With DFT-LDA, we obtain for a sheet of CoTeBr in No. 12 (2L) an EA of 4.7 eV.
Calculations on the Ga₅N₂PAs₂(112̄0) surface in No. 160 (3.6 Å thick layer) with HSE06 hybrid DFT yield an EA of 3.3 eV.
With DFT-LDA, we obtain for the MgRb₂HF₃(100) surface in No. 71 (8.1 Å thick layer) an EA of 0.9 eV.
Calculations on the (100) face of strontium hafnium sulfide (Sr₂HfS₄) in No. 55 (14.6 Å thick layer) with rev-vdW-DF2 yield an EA of 3.9 eV.
Calculations on a sheet of TlCaTeI in No. 160 (2L) with HSE06 hybrid DFT (remark: doubtful) yield an EA of 5.3 eV.
With r2SCAN+rVV10, we obtain for a titanium dopant on a tin site (TiSn) in a sheet of hafnium zirconium tin sulfide (HfZrSnS₆) (1/4 substitution) an EA of 5.8 eV.
Calculations on the LiCNS(010) surface in No. 62 (5.4 Å thick layer) with HSE06 hybrid DFT (remark: doubtful: the cells may differ in a second way, such as a distortion that only some of them made, so their differences needn't come from the stated change) yield an EA of 2.2 eV.
Calculations on the (100) face of yttrium silver tin telluride (YAgSnTe₃) in No. 11 (8.5 Å thick layer) with HSE06 hybrid DFT yield an EA of 3.5 eV.
Calculations on the (100) face of yttrium scandium indium nitride (YScInN₃) in No. 129 (9.9 Å thick layer) with DFT (PBEsol) yield an EA of 3.4 eV.
Calculations on neutral tin on the antimony site (SnSb) in a sheet of BiSnSbTe₄ (supercell of 28 atoms) with HSE06 hybrid DFT (remark: doubtful) yield an EA of 5.1 eV.
With r2SCAN meta-GGA, we obtain for the Ge₉C(100) surface in No. 44 (7.7 Å thick layer) an EA of 4.6 eV.
With HSE06 hybrid DFT, we obtain for the ordered In₀.₅GaAl₀.₅O₃(112̄0) surface in No. 148 (5.2 Å thick layer) an EA of 4.4 eV.
With HISS, we obtain for the (010) surface of FeSeS in P21/c (13.8 Å film) an EA of 3.7 eV.
With DFT (PBEsol), we obtain for the (010) surface of CsMgTlTe2 in C2/m (9.4 Å film) an EA of 2.4 eV.
With DFT (PBEsol), we obtain for the ordered GaAs₀.₅Sb₀.₅(100) surface in No. 4 (3.8 Å thick layer) an EA of 3.8 eV.
With r2SCAN+D3(BJ), we obtain for a sheet of ordered W₀.₅Mo₀.₅SSe in No. 12 (3L) (remark: doubtful) an EA of 3.7 eV.
Calculations on the (110) face of rubidium potassium cadmium oxide (RbKCdO₂) in No. 107 (8.5 Å thick layer) with DFT (PBEsol) yield an EA of 2.2 eV.
Calculations on the (10-10) surface of RaSr2S3 in P-3m1 (11.3 Å film) with HISS yield an EA of 2.4 eV.
With HSE06 hybrid DFT, we obtain for the (110) surface of Ba4SbS2 in Cmcm (8.9 Å film) (remark: doubtful: this k-mesh is coarse for a metal) an EA of 1.8 eV.
Calculations on the (010) surface of Sr4BiBr5 in C2/m (9.2 Å film) with r2SCAN meta-GGA yield an EA of 2.6 eV.
Calculations on the (110) face of lanthanum gold sulfide (La₃AuS₆) in No. 2 (3.6 Å thick layer) with EV93 yield an EA of 3.7 eV.
Calculations on the PbAgSeF(100) surface in No. 129 (8.2 Å thick layer) with vdW-DF3-opt2 yield an EA of 3.7 eV.
Calculations on the ordered In₀.₇₅Ga₀.₂₅P₀.₂₅Sb₀.₇₅(010) surface in No. 8 (4.4 Å thick layer) with r2SCAN meta-GGA yield an EA of 3.6 eV.
Calculations on the (100) surface of orthorhombic BeSiN2 in Pna21 (12.4 Å film) with r2SCAN meta-GGA yield an EA of 3.1 eV.
With r2SCAN meta-GGA, we obtain for the (101̄0) face of Cs₂SnCl₆ (cesium hexachlorostannate(IV)) in No. 164 (18.7 Å thick layer) an EA of 3.3 eV.
With HSE06+D3, we obtain for a sheet of InSb3S6 in Cmc21 (2 layers) an EA of 4.2 eV.
With HSE06 hybrid DFT, we obtain for the ordered In₀.₂₅Al₀.₇₅As₀.₇₅Sb₀.₂₅(112̄0) surface in No. 160 (6.3 Å thick layer) an EA of 4.7 eV.
With vdW-DF-C09, we obtain for the (110) face of Cs₂PtF₆ (caesium hexafluoroplatinate(IV)) in No. 225 (6.3 Å thick layer) an EA of 3.7 eV.
With HSE06 hybrid DFT, we obtain for the Ag₂SiSe₃(100) surface in No. 36 (18.0 Å thick layer) an EA of 4.0 eV.
Calculations on the (11-20) surface of MgCd3STe3 in P3m1 (6.7 Å film) with HSE06 hybrid DFT yield an EA of 3.3 eV.
Calculations on the SrRbCl₂Br(100) surface in No. 127 (7.6 Å thick layer) with WC yield an EA of 2.1 eV.
Calculations on the Al₃AsSb₂(101̄0) surface in No. 186 (3.7 Å thick layer) with DFT-LDA yield an EA of 3.8 eV.